Simulation summary

amorphous InGaZnO4 of low density (5.24 g/cm³), Zn atom (neighbours O at 1.94, 2.06 and 2.17 Å; H at 1.61 Å; nearest metal Zn at 2.89 Å; 1.61 Å from the defect) at an O vacancy holding two H (charge 0; as two H on metals; the missing O was bonded to 2 Ga and 2 Zn; nearest metals Ga at 1.8 Å, Zn at 2.1 Å, Ga at 2.7 Å, Zn at 2.7 Å and Zn at 3.6 Å) / LAK ΔSCF on r²SCAN geometries (remark: not checked against measurements; a learned potential made the glass; includes a lasting rearrangement of the glass) / Zn 2p XPS binding energy shift vs. the mean over Zn atoms in the defect-free film: -0.27 eV
amorphous Ga-Zn mixed oxide with a molar Ga-to-Zn ratio of 1:5, metal with a share of the trapped electrons at an O vacancy (charge 0) / r²SCAN ΔSCF (remark: not checked against measurements; a learned potential made the glass) / Zn 2p chemical shift with respect to the average Zn 2p binding energy in the defect-free film, highest of 10 sites where that atom is zinc: 0.68 eV / 1σ scatter in ΔE$_B$(Zn 2p) over 10 sites where the atom is Zn: 0.37 eV / mean Zn 2p core-level binding-energy shift over the 3 sites bonded to 2 O (relative to the Zn mean in the defect-free film): 0.66 eV / mean Zn 2p core-level binding-energy shift over the 7 sites bonded to 3 O (relative to the Zn mean in the defect-free film): 0.15 eV
amorphous indium gallium zinc oxide with an atomic ratio of In:Ga:Zn = 2:1:1, Zn atom (neighbours O at 1.94, 2.01 and 2.03 Å; H at 1.67 Å; nearest metal In at 2.95 Å; 1.67 Å from the defect) at interstitial H (charge -1; as H on metal; nearest metals Zn at 1.7 Å, In at 2.0 Å, Ga at 2.7 Å, In at 3.2 Å and In at 3.3 Å) / HSE06 ΔSCF on r²SCAN geometries (remark: not checked against measurements; a learned potential made the glass; usually not the lowest form at this charge; without the cell's charged background, about 0.2 eV higher per unit of positive charge) / Zn 2p XPS binding energy shift vs. the mean over Zn atoms in the defect-free film: -0.15 eV
wurtzite ZnO (P63mc), Au on Zn's site, charge -1, atom: Zn with 4 O at 1.90 to 2.02 Å, 3.9 Å from the defect / HSE06 ΔSCF on r²SCAN geometries (remark: such values missed their lab check, which had only other elements) / ΔBE(Zn 2p) vs. defect-free bulk: -0.65 eV
amorphous indium gallium zinc oxide with an atomic ratio of In:Ga:Zn = 4:2:3, Zn atom (neighbours O at 1.91, 2.02, 2.14 and 2.22 Å; H at 1.76 Å; nearest metal Zn at 2.72 Å; 1.76 Å from the defect) at interstitial H (charge -1; as H on metal; nearest metals Zn at 1.8 Å, In at 1.9 Å, Zn at 3.0 Å, Zn at 3.1 Å and In at 3.2 Å) / HSE06 ΔSCF on r²SCAN geometries (remark: not checked against measurements; a learned potential made the glass; usually not the lowest form at this charge; without the cell's charged background, about 0.2 eV higher per unit of positive charge) / Zn 2p XPS binding energy shift vs. the mean over Zn atoms in the defect-free film: -0.41 eV
amorphous indium gallium zinc oxide with an atomic ratio of In:Ga:Zn = 1:3:6, Zn atom (neighbours O at 1.94, 2.00, 2.01 and 2.11 Å; nearest metal Zn at 2.87 Å), defect-free, quenched sample 4 / r²SCAN ΔSCF (remark: not checked against measurements; a learned potential made the glass) / Zn 2p XPS binding energy shift vs. the mean over Zn atoms in the defect-free film: 0.53 eV
amorphous In-Ga-Zn oxide (In:Ga:Zn = 5:1:6), Zn atom (neighbours O at 1.93, 1.96, 1.99 and 2.02 Å; nearest metal Zn at 2.76 Å), defect-free, quenched sample 3 / r²SCAN ΔSCF (remark: not checked against measurements; a learned potential made the glass) / Zn 2p XPS binding energy shift vs. the mean over Zn atoms in the defect-free film: -0.09 eV
amorphous indium gallium zinc oxide with an atomic ratio of In:Ga:Zn = 1:3:2, Zn atom (neighbours O at 1.89, 1.97, 2.00 and 2.01 Å; nearest metal In at 2.94 Å), defect-free, quenched sample 1 / HSE06 ΔSCF on r²SCAN geometries (remark: not checked against measurements; a learned potential made the glass) / Zn 2p XPS binding energy shift vs. the mean over Zn atoms in the defect-free film: -0.24 eV
amorphous indium gallium zinc oxide with an atomic ratio of In:Ga:Zn = 4:1:1, Zn atom (neighbours O at 1.94, 1.97, 1.99, 2.18 and 2.34 Å; nearest metal In at 3.12 Å), defect-free, quenched sample 4 / r²SCAN ΔSCF (remark: not checked against measurements; a learned potential made the glass) / Zn 2p XPS binding energy shift vs. the mean over Zn atoms in the defect-free film: -0.18 eV
amorphous In-Zn mixed oxide with a molar In-to-Zn ratio of 1:3, Zn atom (neighbours O at 1.88, 1.90 and 2.39 Å; H at 1.75 Å; nearest metal Zn at 2.70 Å; 1.75 Å from the defect) at an O vacancy holding one H (charge +1; as H on metal; the missing O was bonded to 2 In and 2 Zn; nearest metals In at 2.1 Å, Zn at 2.2 Å, In at 2.5 Å, Zn at 2.7 Å and Zn at 2.7 Å) / HSE06 ΔSCF on r²SCAN geometries (remark: not checked against measurements; a learned potential made the glass; without the cell's charged background, about 0.2 eV higher per unit of positive charge) / Zn 2p XPS binding energy shift vs. the mean over Zn atoms in the defect-free film: 1.07 eV
amorphous Ga-Zn oxide (Ga:Zn = 1:2), metal with a share of the trapped electrons at an O vacancy (charge 0) / LAK ΔSCF on r²SCAN geometries (remark: not checked against measurements; a learned potential made the glass) / mean shift in Zn 2p core-electron binding energy (ΔCEBE) across 4 sites where the atom is zinc, measured from that element's average in the defect-free film: -0.06 eV / lowest Zn 2p binding energy shift among 4 Zn sites with respect to the Zn average in the defect-free film: -0.39 eV / Zn 2p chemical shift with respect to the average Zn 2p binding energy in the defect-free film, highest of 4 sites where that atom is zinc: 0.37 eV / 1σ scatter in ΔE$_B$(Zn 2p) over 4 sites where the atom is Zn: 0.34 eV
amorphous In-Ga-Zn oxide (In:Ga:Zn = 2:1:2), Zn atom (neighbours O at 1.93, 2.03, 2.05 and 2.14 Å; H at 1.79 Å; nearest metal Zn at 2.88 Å; 1.79 Å from the defect) at interstitial H (charge -1; as H on metal; nearest metals Zn at 1.8 Å, In at 1.8 Å, Zn at 3.0 Å, Ga at 3.0 Å and In at 3.0 Å) / r²SCAN ΔSCF (remark: not checked against measurements; a learned potential made the glass; usually not the lowest form at this charge; includes a lasting rearrangement of the glass; without the cell's charged background, about 0.2 eV higher per unit of positive charge) / Zn 2p XPS binding energy shift vs. the mean over Zn atoms in the defect-free film: -0.07 eV
a-HfO$_2$/a-In$_3$GaZn$_2$O$_8$ stack, Zn atom (bonded to 3 O at 1.85 to 1.93 Å; 2.9 Å from the defect's centre; 1.5 Å into the amorphous In3GaZn2O8 from the interface) at an O vacancy with added H (charge +3; 0.3 Å into the amorphous HfO2 from the interface) in a stack / PBEsol ΔSCF on HSE06 geometries (remark: atoms' shifts narrowly missed their lab check; one small model of the interface; includes a wider rearrangement of the stack; atoms move off their sites; the passivant doesn't stay bonded at the defect) / change in the same atom's Zn 2p binding energy on introducing the defect: 1.44 eV / Zn 2p ΔBE, initial-state part (with defect minus without, same atom): 1.61 eV / final-state contribution to the Zn 2p core-level shift relative to the same atom without the defect: -0.17 eV
amorphous indium gallium zinc oxide with an atomic ratio of In:Ga:Zn = 3:1:2, Zn atom (neighbours O at 1.91, 1.94, 1.98 and 2.08 Å; nearest metal Ga at 2.88 Å), defect-free, quenched sample 6 / r²SCAN ΔSCF (remark: not checked against measurements; a learned potential made the glass) / Zn 2p XPS binding energy shift vs. the mean over Zn atoms in the defect-free film: -0.29 eV
amorphous indium gallium zinc oxide with an atomic ratio of In:Ga:Zn = 1:1:4, metal with a share of the trapped electrons at an O vacancy (charge 0) / LAK ΔSCF on r²SCAN geometries (remark: not checked against measurements; a learned potential made the glass) / mean shift in Zn 2p core-electron binding energy (ΔCEBE) across 13 sites where the atom is zinc, measured from that element's average in the defect-free film: 0.14 eV / lowest Zn 2p binding energy shift among 13 Zn sites with respect to the Zn average in the defect-free film: -0.16 eV / Zn 2p chemical shift with respect to the average Zn 2p binding energy in the defect-free film, highest of 13 sites where that atom is zinc: 0.80 eV / 1σ scatter in ΔE$_B$(Zn 2p) over 13 sites where the atom is Zn: 0.30 eV